RbClF2 (R-3m)
functional: r2SCAN
energy of formation: -1.8 eV/atom

Hf6Co8Be15 (Fm-3m)
functional: r2SCAN
remark: the magnetic order is undecided
largest atomic moment: 0.81 μB
magnetisation: 0.00 T
size of the spin polarisation at Fermi level: 0.0 %
lead of parallel spins over the best other order: -3 meV per magnetic atom

tetragonal NaTaO3
functional: r²SCAN, of the electrons alone, at long wavelengths
refractive index: 2.175
birefringence: 0.002

Ba3CdIn2 (P-3m1)
functional: r2SCAN
net moment: 0.0 μB/atom

PbSb2Se2S2 (R-3m)
functional: r²SCAN+rVV10
net moment: 0.0 μB/atom

YPt4Ge12 (Im-3)
functional: a learned potential, which relaxed it where DFT didn't
volume, as a learned potential alone relaxes it: 18.56 Å³ per atom
formation energy, as a learned potential alone relaxes it: -0.336 eV per atom
energy above rivals, as a learned potential alone relaxes it: 60 meV per atom

Sc2Ir3AuZn2 (P4/mmm)
functional: phonons alone in PBEsol, at 300 K
mean free path of electrons at 300 K: 25.6 nm

SrAcAlO4 (C2/m)
functional: r2SCAN
volume: 13 Å³/atom